Simulation summary

[harmonic transition-state theory on optB88-vdW//rev-vdW-DF2] reaction Al(CH3CH(CH2)CH3)3* → Al(CH3CH(CH2)CH3)2* + CH3CH(CH2)CH3* on Al-terminated θ-CuAl2(001) precovered with 1.1 iPr-amd per nm², 1.83 nm² cell, iPr-amd: N,N'-diisopropylacetamidinate (remark: the same calculation in rev-vdW-DF2 missed its lab check on clean surfaces' barriers; an adsorbed state may be short-lived; the layer rearranges into a higher form than its reference, and a lower one may exist; the barrier may be far too high, as the top wasn't joined to the reactant; no saddle, as the path falls straight to the products; may be too fast, as any rise to the separated fragments isn't counted): log10 of the forward rate constant in s⁻¹ (200 °C) = 4.0, log10 of the forward rate constant in s⁻¹ (300 °C) = 5.2, log10 of the forward rate constant in s⁻¹ (400 °C) = 6.0
[harmonic transition-state theory on RPBE//rev-vdW-DF2] SiHCl₃* dissociation into SiHCl₂* and Cl* on Si-terminated TaSi₂(101̄2) with 15.7 preadsorbed F atoms per nm², 1.53 nm² surface supercell (remark: the surface itself rearranges; the layer rearranges into a lower form than its reference; the layer has a lower arrangement that the search missed; counts from the reactant's rearranged layer; the top may be too high, as its layer is in a higher form than the reactant's; the search may have missed a lower arrangement of the layer; may include a further rebuilding of the surface; further bonds break past the saddle; the reactant is unbound in this method, so this means little): log10 of the forward rate constant in s⁻¹ (200 °C) = -24.6, log10 of the forward rate constant in s⁻¹ (300 °C) = -18.2, log10 of the forward rate constant in s⁻¹ (400 °C) = -13.7
[harmonic transition-state theory on optB88-vdW//rev-vdW-DF2] reaction AlCpCl* → Al(Cp)* + Cl* on Al-terminated D023-ZrAl3(110) (remark: the same calculation in rev-vdW-DF2 missed its lab check on barriers): log10 of the forward rate constant in s⁻¹ (200 °C) = 11.3, log10 of the forward rate constant in s⁻¹ (300 °C) = 11.6, log10 of the forward rate constant in s⁻¹ (400 °C) = 11.8, log10 of the backward rate constant in s⁻¹ (300 °C, per site at unit coverages) = 11.5
[harmonic transition-state theory on optB88-vdW//rev-vdW-DF2] reaction AlH3(N(CH3)3)* → AlH2(N(CH3)3)* + H* on Ir(111) precovered with 2.5 Me-amd per nm², 1.61 nm² cell, Me-amd: N,N'-dimethylacetamidinate (remark: the same calculation in rev-vdW-DF2 missed its lab check on clean surfaces' barriers; it may split as it lands; may be too fast, as any rise to the separated fragments isn't counted): log10 of the forward rate constant in s⁻¹ (200 °C) = 10.0, log10 of the forward rate constant in s⁻¹ (300 °C) = 10.7, log10 of the forward rate constant in s⁻¹ (400 °C) = 11.1
[harmonic transition-state theory on optB88-vdW//rev-vdW-DF2] bond scission HCHO(a) → CH₂(a) + O(a) on Mo(110) with an ethylbenzene adlayer of 1.7 molecules/nm², 1.75 nm² cell, PhEt: ethylbenzene (remark: the same calculation in rev-vdW-DF2 missed its lab check on clean surfaces' barriers; the search may have missed a lower arrangement of the layer): log10 of the forward rate constant in s⁻¹ (200 °C) = 9.1, log10 of the forward rate constant in s⁻¹ (300 °C) = 9.8, log10 of the forward rate constant in s⁻¹ (400 °C) = 10.3, log10 of the backward rate constant in s⁻¹ (300 °C, per site at unit coverages) = -5.5
[harmonic transition-state theory on r2SCAN+rVV10//rev-vdW-DF2] reaction cyclo[C(CH₃)N(CH₃)SiN(CH₃)]* → SiN(C(CH₃)(NCH₃))(CH₃)* on Co(0001) (remark: the same calculation in rev-vdW-DF2 missed its lab check on barriers): log10 of the forward rate constant in s⁻¹ (200 °C) = 10.5, log10 of the forward rate constant in s⁻¹ (300 °C) = 10.9, log10 of the forward rate constant in s⁻¹ (400 °C) = 11.2, log10 of the backward rate constant in s⁻¹ (300 °C) = 7.2
[harmonic transition-state theory on optB88-vdW//rev-vdW-DF2] elementary step SiH₃N(CH₃)₂* → N(CH₃)₂* + SiH₃* over the Si termination of Mo₃Si(110) in the presence of preadsorbed molybdenum (17.7 atoms/nm²), 1.35 nm² surface supercell (remark: the same calculation in rev-vdW-DF2 missed its lab check on clean surfaces' barriers; it may split as it lands; may be too fast, as any rise to the separated fragments isn't counted; further bonds break past the saddle): log10 of the forward rate constant in s⁻¹ (200 °C) = 12.1, log10 of the forward rate constant in s⁻¹ (300 °C) = 12.4, log10 of the forward rate constant in s⁻¹ (400 °C) = 12.6
[harmonic transition-state theory on r2SCAN+rVV10//rev-vdW-DF2] elementary step cyclo[CH(SiCl)CHCHCHCH]* → cyclo[CH(Si)CHCHCHCH]* + Cl* on the Si/Ti-terminated Ti₅Si₃(0001) surface (remark: the same calculation in rev-vdW-DF2 missed its lab check on barriers; run without spin, with rev-vdW-DF2's change with spin added; the program warned about an electronic state): log10 of the forward rate constant in s⁻¹ (200 °C) = 12.0, log10 of the forward rate constant in s⁻¹ (300 °C) = 12.1, log10 of the forward rate constant in s⁻¹ (400 °C) = 12.2, log10 of the backward rate constant in s⁻¹ (300 °C, per site at unit coverages) = 0.7
[harmonic transition-state theory on r2SCAN+rVV10//rev-vdW-DF2] reaction cyclo[CH(SiH)CHCHCHCH]* → cyclo[CH(Si)CHCHCHCH]* + H* on Si-terminated HfSi(210) (axes b < c < a) (remark: the same calculation in rev-vdW-DF2 missed its lab check on barriers): log10 of the forward rate constant in s⁻¹ (200 °C) = 6.3, log10 of the forward rate constant in s⁻¹ (300 °C) = 7.6, log10 of the forward rate constant in s⁻¹ (400 °C) = 8.4, log10 of the backward rate constant in s⁻¹ (300 °C, per site at unit coverages) = 10.8
[harmonic transition-state theory on optB88-vdW//rev-vdW-DF2] surface reaction H₂O* + Cl* → HCl* + OH* on the Al-terminated Ni₂Al₃(101̄1) surface (remark: the same calculation in rev-vdW-DF2 missed its lab check on barriers; a lower minimum lies just before the saddle): log10 of the forward rate constant in s⁻¹ (200 °C, per site at unit coverages) = 6.5, log10 of the forward rate constant in s⁻¹ (300 °C, per site at unit coverages) = 7.7, log10 of the forward rate constant in s⁻¹ (400 °C, per site at unit coverages) = 8.5
[harmonic transition-state theory on rev-vdW-DF2] CHCCHCC(ads) → CHCC(ads) + CHC(ads) on NiAl(100) with Al termination (remark: this method missed its lab check on barriers; the barrier may be too low, as DFT didn't follow the whole path): log10 of the forward rate constant in s⁻¹ (200 °C) = -1.7, log10 of the forward rate constant in s⁻¹ (300 °C) = 0.8, log10 of the forward rate constant in s⁻¹ (400 °C) = 2.6, log10 of the backward rate constant in s⁻¹ (300 °C, per site at unit coverages) = 0.6
[harmonic transition-state theory on rev-vdW-DF2] reaction AlCpI* → AlI* + (Cp)* on Al/Co-terminated CoAl(110) (remark: this method missed its lab check on barriers; an adsorbate's ring lies on the surface, and has nearly left its metal; the program warned about an electronic state): log10 of the forward rate constant in s⁻¹ (200 °C) = 7.3, log10 of the forward rate constant in s⁻¹ (300 °C) = 8.4, log10 of the forward rate constant in s⁻¹ (400 °C) = 9.2